## Rb4Hg2O [C2/m], (110)-oriented surface, t_film = 8.2 Å
HISS results
workfunction: 1.82 eV

## Ag8Zn2Ga, (001) surface slab, thickness ≈ 12 Å, indices referred to the ordered cell, Mg substituted for the outermost Ag
HSE06 results
workfunction: 3.53 eV

## NiAl2 [C2/m], (100)-oriented surface, t_film = 19.2 Å
LDA results
workfunction: 4.60 eV

## TiNbRu3Al [Amm2], (010)-oriented surface, t_film = 6.4 Å
vdW-DF-cx results
workfunction: 4.34 eV

## Co5BSi2 [I4/mcm], (101)-oriented surface, t_film = 9.6 Å
PBEsol results
workfunction: 4.90 eV

## NbNi2Zn3 [P4/mmm], (110)-oriented surface, t_film = 8.1 Å
r2SCAN results
workfunction: 4.50 eV

## MnRu2As [Fm-3m], (110)-oriented surface, t_film = 4.2 Å
PBEsol results
workfunction: 4.56 eV

## V11Ir [Immm], (001)-oriented surface, t_film = 6.2 Å
HSE06 results
workfunction: 4.91 eV

## Hf3Se4 [C2/m], (110)-oriented surface, t_film = 13.7 Å
r2SCAN+SOC results
workfunction: 4.14 eV

## niobium diarsenide (NbAs2) [C2/m], (100)-oriented surface, t_film = 8.1 Å
r2SCAN results
workfunction: 4.76 eV

## TiCoNi2Al2, (010) film, about 12 Å thick (on the ordered crystal's own axes), with Si for the outermost Al
PBEsol results
workfunction: 4.94 eV

## TiNi5Cu2 [I4/mmm], (100) surface, 7.2 Å film
HSE06 results
workfunction: 4.44 eV

## HfTiSiGe [P21/m], (010)-oriented surface, t_film = 7.4 Å
PBEsol results
workfunction: 3.84 eV

## H2V2O5 [C2/m], (100)-oriented surface, t_film = 6.0 Å
PBEsol results
workfunction: 4.79 eV

## RhPt8Al2 [C2/m], (001)-oriented surface, t_film = 17.7 Å
r2SCAN+SOC results
workfunction: 4.83 eV

## NpAsS [P4/nmm], (100)-oriented surface, t_film = 7.6 Å
LDA results
workfunction: 4.00 eV

## NaCuZrTe3 [Pnma], (100)-oriented surface, t_film = 7.4 Å
r2SCAN+D3(BJ) results
workfunction: 3.55 eV

## In3B2PAs4 [Imm2], (010)-oriented surface, t_film = 7.6 Å
r2SCAN+D4 results
workfunction: 4.56 eV

## Ag2GaAl6 [C2/m], (100)-oriented surface, t_film = 12.7 Å
r2SCAN results
workfunction: 4.05 eV

## Mg4RhAu2Ag [R-3m], (11-20)-oriented surface, t_film = 6.8 Å
optPBE-vdW results
workfunction: 4.25 eV

## Ti4C3Bi [R-3m], (11-20) surface, 6.3 Å film
r2SCAN results
workfunction: 3.62 eV

## PtPd8As2 [C2/m], (110)-oriented surface, t_film = 3.8 Å
LDA results
workfunction: 4.94 eV

## Ba4Ag2N, (010) surface slab, thickness ≈ 12 Å, indices referred to the ordered cell, Ca substituted for the outermost Ba
r2SCAN results
workfunction: 2.51 eV

## MnHfSb2 [P-3m1], (10-10)-oriented surface, t_film = 6.9 Å
PBEsol results
workfunction: 4.68 eV

## ZrFe6Ge6 [P6/mmm], (10-11) surface, 11.3 Å film
r2SCAN results
remark: not the ground state; doubtful
workfunction: 4.52 eV

## ZrSnTe4 [P2/m], two-dimensional structure, layer count 2
HSE06+D3(BJ) results
workfunction: 5.50 eV

## NbPd8, (100) film, about 8 Å thick ({110} on the underlying cubic axes), with Pt for the outermost Pd
PBEsol results
workfunction: 5.46 eV

## Nb2MnPd [P4/mmm], (110)-oriented surface, t_film = 4.1 Å
HSE03 results
workfunction: 4.33 eV

## Co3NiCu2 [P-6m2], (11-20)-oriented surface, t_film = 4.9 Å
HISS results
workfunction: 4.32 eV

## PtAu5 [Cmmm], (010)-oriented surface, t_film = 17.9 Å
HSE03 results
remark: doubtful: the k-mesh, or the interpolation on it, may be too coarse
workfunction: 5.04 eV

## Ca2Ir2In [P4/mbm], (100)-oriented surface, t_film = 6.9 Å
r2SCAN results
workfunction: 2.93 eV

## PoSe3 [Im-3m], (001)-oriented surface, t_film = 14.7 Å
SCAN+rVV10 results
workfunction: 5.19 eV